Q: What does DFT (r2SCAN) give for substitutional tungsten on an hafnium site in a-Hf41Si11N48 (mean over sites) (remark: a learned potential made the glass)?
A: The Bader charge of W is 1.23 e, the Bader volume of W is 15.7 Å³, the magnetic moment of W is 0.1 μB and the distance from W to its nearest atom is 2.06 Å.

Q: What does r2SCAN+rVV10 give for the reaction H(surface) + 1/2 Cl2(g) → Cl(surface) + 1/2 H2(g) on 2×1-reconstructed Si0.5Ge0.5(100) surface, one H per dimer atom, after 4.9 H per square nanometre are replaced by Cl (1.23 nm² cell) (remark: this method missed its lab check on metals; one random arrangement of the alloy)?
A: The mean reaction energy (from zero up to this coverage) is -1.73 eV.

Task: estimate the r2SCAN+rVV10 on r2SCAN geometries result for one impact of a neutral 35 eV Ar atom on pristine W(110) (incident along the normal, aimed at a point 0.1 Å from the highest W atom, on a line that passes 0.10 Å from W at the top and 1.48 Å from W 2.1 Å below the top, slab at 0 K, at the moment of the greatest force on the projectile) (remark: not checked against measurements; one trajectory, not a mean).
Answer: potential energy (relative to the slab at rest and the projectile far away) 29.25 eV

Q: What does DFT (r2SCAN) give for a regular Ge-Ge bond near the nitrided GeO2/Ge(001) interface (1.1 Å into the Ge from interface 2, total charge +1, reaction: Ge-H-Ge → Ge-Ge + H on a nearby anion) (remark: one path at one site in one model; the products have a lower arrangement; only H's modes are counted; not checked against measurements)?
A: The zero-point correction to the forward barrier (with hydrogen) is -0.045 eV, the zero-point correction to the forward barrier (with deuterium) is -0.032 eV, the zero-point correction to the reverse barrier (with hydrogen) is -0.146 eV, the zero-point correction to the reverse barrier (with deuterium) is -0.103 eV, the zero-point correction to the reaction energy (with hydrogen) is 0.101 eV and the zero-point correction to the reaction energy (with deuterium) is 0.071 eV.

Q: What does rev-vdW-DF2 give for the elementary step CH2* + * → CH* + H* on Mo(111) (remark: not checked against measurements)?
A: The reaction energy (each species adsorbed separately) is -0.50 eV.

Q: What does PBEsol ΔSCF on r2SCAN+rVV10 geometries give for a surface Ru atom (bonded to H, O and 9 Ru; 1.1 Å below the adsorbate-free surface's top heavy atom; one of 2 alike) beside reacted HBr (split into Br (on Ru) and H (on Ru)) on Ru(0001), with a quarter layer of O in hcp hollows (2×2) (coverage 0.99 per nm²) (remark: other products may be lower)?
A: The core-level Ru 3d5/2 binding energy (from the Fermi level, calibrated to one measured line) is 280.06 eV and the core-level Ru 3d5/2 binding-energy shift (relative to the substrate's own line) is 0.06 eV.

Task: estimate the r2SCAN-D4/SMD//B3LYP-D4 with no outer waters result for the aqueous conversion of [NiCl2(H2O)4] (octahedral, triplet) to [NiCl2(H2O)3] (square pyramidal, triplet) (balanced by liquid water) (remark: not checked against measurements).
Answer: standard Gibbs energy change at 25 °C 20.7 kJ/mol

Task: estimate the RPBE//rev-vdW-DF2 result for loss of one I atom from adsorbed SiHI2 to the surface, forming SiHI* and I*, on Si-terminated MoSi2(112) in the tetragonal phase.
Answer: activation barrier from the adsorbed reactant 0.17 eV

Q: What does r2SCAN+rVV10 give for HfO2 with the monoclinic P21/c structure, Ba acceptors on 3.12% of the cation sublattice, O-site vacancies (1.56%) providing charge compensation (clamped to the polar phase's (001) plane at +2% biaxial strain, in its own lowest orientation, one quasi-random Hf31BaO63 cell)?
A: The density is 9.995 g/cm³ and the effective polar phonon frequency is 338 cm-1.

Q: What does r2SCAN+rVV10 give for polar orthorhombic Hf0.5Zr0.5O2 (space group 29) with cation-site Ga at 6.25% and compensating O vacancies on 1.56% of the O sublattice ((111) film at +2% biaxial strain, one quasi-random Hf15Zr15Ga2O63 cell, single domain, axis 1 the long one and 3 along the polarization as counted from fluorite)?
A: The clamped-ion elastic constant C33 is 425 GPa.

Task: estimate the ωB97M-V/SMD//B3LYP-D4 result for the third intermediate in the aqueous cleavage of the Si-N bond of Si(NHSiH3)2(NH2)-NH2 (a cluster model of silicon nitride) by water (helped by H2PO4⁻) (3 further explicit waters, etchant at 1 mol/L, associative path; at this point: adduct).
Answer: Si-N Wiberg bond order (bond to the leaving group) 0.45, intrinsic atomic orbital charge on the central Si 1.70 e and intrinsic atomic orbital charge on the leaving N -0.75 e

Q: What does hybrid DFT (HSE06) give for Ge on Al's site in wurtzite AlN (P63mc) (in its lowest form at each charge) (remark: not checked against measurements)?
A: The transition level above valence band (+1/-1) is 4.78 eV, the pressure coefficient of the transition level's height above the valence band (+1/-1) is 27 meV/GPa and the pressure coefficient of the transition level's depth below the conduction band (+1/-1) is 17 meV/GPa.

Task: estimate the ωB97M-V/SMD//B3LYP-D4 with 12 explicit outer waters result for the [Pd(OH)6]²⁻ dianion in the aqueous phase (octahedral, singlet).
Answer: mean total intrinsic atomic orbital charge on the outer waters -0.83 e

Q: What does DFT (r2SCAN) give for interstitially incorporated Ru in amorphous Zr2Al2O7 (Fermi level at mid-gap) (remark: not checked against measurements; a learned potential made the glass)?
A: The most stable charge state is 2 e.

Q: What does scalar-relativistic r2SCAN give for a two-atom system of uncharged Si and Zr in free space (lowest electronic state found)?
A: The highest occupied orbital energy (0.5 Å apart) is -4.23 eV, the highest occupied orbital energy (0.6 Å apart) is -4.39 eV, the highest occupied orbital energy (0.7 Å apart) is -4.35 eV, the highest occupied orbital energy (0.8 Å apart) is -4.36 eV, the highest occupied orbital energy (0.9 Å apart) is -3.98 eV and the highest occupied orbital energy (1 Å apart) is -3.90 eV.

Q: What does r2SCAN+rVV10 give for polar orthorhombic (Pca21) HfO2 ((101) film at +1% biaxial strain, uniform polarization reversal with oxygen crossing the cation planes, through Pbcm) (remark: not checked against measurements)?
A: The switching barrier is 186.3 meV per formula unit, the spontaneous polarization (half the charge switched along c) is 69.2 μC/cm² and the spontaneous polarization (normal to the film) is 49.3 μC/cm².

Q: What does rev-vdW-DF2 give for the elementary step CHCH2CHC* + * → CCH2CHC* + H* on Rh(211) (remark: this method missed its lab check)?
A: The activation barrier from the adsorbed reactant is 0.47 eV.

Task: estimate the HSE06 on r2SCAN geometries result for an O atom (bonded to 1 In, 1 Ga and 1 Zn; to 1 In, 2 Ga and 1 Zn without the defect; 2.74 Å from the defect) at an O vacancy (charge +2; the missing O was bonded to 1 Ga and 2 Zn; nearest metals Zn at 2.0 Å, Zn at 2.0 Å, Ga at 2.6 Å, Ga at 2.9 Å and In at 3.7 Å) in InGaZnO4 in the amorphous state (remark: such values missed their lab check; a learned potential made the glass; includes a lasting rearrangement of the glass).
Answer: quadrupole coupling C_Q of ¹⁷O 4.36 MHz

Q: What does r2SCAN + T-matrix and Boltzmann transport give for substitutional phosphorus on the antimony site (P_Sb) in zinc blende GaSb (neutral, 1e20 defects/cm³) (remark: this method missed its lab check)?
A: The mean phonon-defect scattering rate from the force-constant change alone (0.5 THz) is 0.0065 ns⁻¹, the mean phonon-defect scattering rate from the force-constant change alone (1 THz) is 0.19 ns⁻¹, the mean phonon-defect scattering rate from the force-constant change alone (1.5 THz) is 4.8 ns⁻¹, the mean phonon-defect scattering rate from the force-constant change alone (2 THz) is 27 ns⁻¹ and the mean phonon-defect scattering rate from the force-constant change alone (3 THz) is 0.80 ns⁻¹.

Task: estimate the transition-state theory on HSE06-D3(BJ)//r2SCAN+rVV10 result for the reaction O-H* + SiH3Me → O-SiH2Me* + H2 (first ligand exchange) on non-crystalline SiO2 bearing 4.1 surface OH groups per nm² (1.45 nm² cell) (remark: r2SCAN+rVV10 missed its lab check on barriers; one patch of a glass that a learned potential made).
Answer: log10 of the rate of crossing the barrier in s⁻¹ (from the gas at 1 Torr, per free site, 100 °C) -12.0, log10 of the rate of crossing the barrier in s⁻¹ (from the gas at 1 Torr, per free site, 200 °C) -9.2, log10 of the rate of crossing the barrier in s⁻¹ (from the gas at 1 Torr, per free site, 300 °C) -7.4, log10 of the rate of crossing the barrier in s⁻¹ (from the gas at 1 Torr, per free site, 400 °C) -6.1, log10 of the rate constant of crossing the barrier in s⁻¹ (from the adsorbed state, 100 °C) -9.1 and log10 of the rate constant of crossing the barrier in s⁻¹ (from the adsorbed state, 200 °C) -4.9

Q: What does DFT (r2SCAN) give for substitutional F on the O site in amorphous In-Zn-O (In:Zn = 5:1) (at an O site originally bonded to Zn at 2.07 Å, In at 2.16 Å, In at 2.19 Å, In at 2.33 Å, Fermi level at the conduction band minimum, against ½F2 and ½O2) (remark: a learned potential made the glass; not checked against measurements; one site in one model; in a larger cell the conduction band may take its electrons; includes a lasting rearrangement of the glass)?
A: The formation energy (charge -1) is 0.81 eV.

Task: estimate the ωB97M-V//ωB97X-D3(BJ) result for bond cleavage in gaseous TaClBr3⁻ yielding TaClBr2⁻ and a neutral Br atom (remark: not checked against measurements).
Answer: dissociation energy at 0 K 4.24 eV

Task: estimate the ωB97M-V/C-PCM//B3LYP-D4 result for the GeH2(OH)-GeH3 + CH3COOOH reaction (aqueous Ge-Ge oxidation, cluster model of Ge) (3 further explicit waters, etchant at 1 mol/L, multistep oxidation) (remark: this method missed its lab check; the change with temperature is unreliable; B3LYP-D4 and ωB97M-V disagree, so the saddle may be misplaced; probably too high, as this functional overestimates saddles with a long O-O bond; ωB97M-V's barriers for Ge and SiGe are far above those from measured etch rates).
Answer: log10 of the Eyring rate per bond in s⁻¹ (80 °C, 1 mol/L of etchant) -5.5

Q: What does ωB97M(2)//PBE0-D3(BJ) give for the gas-phase reaction Si(NMe2)3(NEt2) → Si(NHEt)(NMe2)3 + C2H4 (remark: not checked against measurements)?
A: The activation enthalpy at 298 K (one step) is 284.5 kJ/mol.